Calculated properties

clean (110) GaP, reaction Bi(CH3)3(g) → Bi(CH3)2* + CH3* (dissociative adsorption; Bi(CH3)2 goes to the P atom and CH3 to the Ga atom) at two bonded surface atoms (bare Ga and bare P), 1.25 nm² cell by transition-state theory on r2SCAN+rVV10 (remark: this method missed its lab check on barriers) → log_10 r for barrier crossing from the gas phase (r in s⁻¹ per unoccupied site, p = 1 Torr, T = 400 °C) -0.7, log_10 r for barrier crossing from the gas phase (r in s⁻¹ per unoccupied site, p = 1 Torr, T = 550 °C) -0.4, log_10 r for barrier crossing from the gas phase (r in s⁻¹ per unoccupied site, p = 1 Torr, T = 700 °C) -0.1, log10 of the rate constant (s⁻¹) for reaction from the adsorbed state at 400 °C 4.0, log10 of the rate constant (s⁻¹) for reaction from the adsorbed state at 550 °C 5.5, log10 of the rate constant (s⁻¹) for reaction from the adsorbed state at 700 °C 6.5
α-cristobalite SiO$_2$(101) surface with a single-silanol density of 4.9 nm⁻², reaction O-Ru(C5H5)* + O3 → O-Ru(C5H5O3)* (oxidant's insertion; following O-H* + RuCp2 → O-Ru(C5H5)* + CpH; the grafted Ru is bonded to one O and one OH of the surface), 1.63 nm² cell by transition-state theory on r2SCAN+rVV10 (remark: not checked against measurements; a barrierless path may exist; a spin crossing wasn't calculated; its electronic state is in doubt; one determinant describes ozone poorly) → lg(r/s⁻¹) per free surface site, gas → TS, 1 Torr, 400 °C 4.5
otherwise hydrogen-covered, 2×1-reconstructed (001) surface of silicon, reaction GeH3SiH3(g) → GeH3* + SiH3* (dissociative adsorption) at the two atoms of one dimer (bare Si and bare Si), 2.36 nm² cell by transition-state theory on rev-vdW-DF2//r2SCAN+rVV10 (remark: r2SCAN+rVV10 missed its lab check on barriers; a lower path may exist) → log_10 r for barrier crossing from the gas phase (r in s⁻¹ per unoccupied site, p = 1 Torr, T = 400 °C) -0.6, log_10 r for barrier crossing from the gas phase (r in s⁻¹ per unoccupied site, p = 1 Torr, T = 600 °C) 0.0, log_10 r for barrier crossing from the gas phase (r in s⁻¹ per unoccupied site, p = 1 Torr, T = 800 °C) 0.4, log_10 r for barrier crossing from the gas phase (r in s⁻¹ per unoccupied site, p = 1 Torr, T = 1000 °C) 0.7, log10 of the rate constant (s⁻¹) for reaction from the adsorbed state at 400 °C 6.6, log10 of the rate constant (s⁻¹) for reaction from the adsorbed state at 600 °C 7.9
clean Pd(111), reaction NH3 → NH2* + H* (dissociative adsorption), 1.05 nm² cell by transition-state theory on r2SCAN+rVV10 (remark: this method missed its lab check on barriers; r2SCAN+rVV10's magnetism here may be an artefact) → lg(r/s⁻¹) per free surface site, gas → TS, 1 Torr, 300 °C -0.6, lg(r/s⁻¹) per free surface site, gas → TS, 1 Torr, 400 °C 0.0, log10 of the rate constant in s⁻¹ from the adsorbed state at 100 °C -5.6, log10 of the rate constant in s⁻¹ from the adsorbed state at 200 °C -1.7, log10 of the rate constant in s⁻¹ from the adsorbed state at 300 °C 0.9, log10 of the rate constant in s⁻¹ from the adsorbed state at 400 °C 2.7
β-Si3N4(0001) with 6.0 NH2 and 6.0 NH per nm², reaction N-SiH2(NEt2)* + N2H4 → N-SiH2(NHNH2)* + HNEt2 (co-reactant's ligand exchange; following N-H* + SiH2(NEt2)2 → N-SiH2(NEt2)* + HNEt2; the grafted Si is bonded to one NH of the surface), 1.50 nm² cell by transition-state theory on RPBE//r2SCAN+rVV10 (remark: r2SCAN+rVV10 missed its lab check on barriers) → log_10 r for barrier crossing from the gas phase (r in s⁻¹ per unoccupied site, p = 1 Torr, T = 100 °C) -17.9, log_10 r for barrier crossing from the gas phase (r in s⁻¹ per unoccupied site, p = 1 Torr, T = 200 °C) -13.8, log_10 r for barrier crossing from the gas phase (r in s⁻¹ per unoccupied site, p = 1 Torr, T = 300 °C) -11.0, log_10 r for barrier crossing from the gas phase (r in s⁻¹ per unoccupied site, p = 1 Torr, T = 400 °C) -9.1
zinc-blende-structure ZnS(110), clean, etch step HF(g) → F (on 1 Zn) + H (on 1 S), with the surface's Zn-S parted (HF splitting its H-F bond, starting over Zn and S), 1.22 nm² cell by transition-state theory on ωB97M-V//r2SCAN+rVV10 (remark: not checked against measurements) → log10 of the pseudo-first-order rate constant in s⁻¹ per free site, from the gas at 1 Torr and 25 °C -3.9, log10 of the pseudo-first-order rate constant in s⁻¹ per free site, from the gas at 1 Torr and 250 °C -1.0, log10 of the pseudo-first-order rate constant in s⁻¹ per free site, from the gas at 1 Torr and 600 °C 0.6, log10 of the rate constant (s⁻¹) from the adsorbed state at 25 °C -3.4, log10 of the rate constant (s⁻¹) from the adsorbed state at 250 °C 3.5, log10 of the rate constant (s⁻¹) from the adsorbed state at 600 °C 7.1
hydroxylated wz-ZnO ((10$\bar{1}$0)) with surface densities of 3.0 terminal OH, 3.0 bridging OH and 3.0 H$_2$O per nm², reaction O-H* + SiH2Cl2 → O-SiH2Cl* + HCl (first ligand exchange), 1.34 nm² cell by transition-state theory on HSE06-D3(BJ)//r2SCAN+rVV10 (remark: r2SCAN+rVV10 missed its lab check on barriers; a higher saddle may lie on the way) → lg(r/s⁻¹) per free surface site, gas → TS, 1 Torr, 200 °C 2.9, lg(r/s⁻¹) per free surface site, gas → TS, 1 Torr, 300 °C 2.7, lg(r/s⁻¹) per free surface site, gas → TS, 1 Torr, 400 °C 2.5, log10 of the rate constant in s⁻¹ from the adsorbed state at 100 °C 1.5, log10 of the rate constant in s⁻¹ from the adsorbed state at 200 °C 4.0, log10 of the rate constant in s⁻¹ from the adsorbed state at 300 °C 5.6
otherwise H-covered 4H-SiC(0001), reaction H(g) + NH2* → NH* + H2(g) (abstraction by a radical) at a surface Si atom, a neighbouring Si bears H, 0.98 nm² cell by transition-state theory on ωB97M-V//r2SCAN+rVV10 with a CCSD(T) cluster correction (remark: r2SCAN+rVV10 missed its lab check on barriers) → lg(r/s⁻¹) per free surface site, gas → TS, 1 Torr, 1100 °C 2.1, lg(r/s⁻¹) per free surface site, gas → TS, 1 Torr, 1350 °C 2.6, lg(r/s⁻¹) per free surface site, gas → TS, 1 Torr, 1600 °C 2.9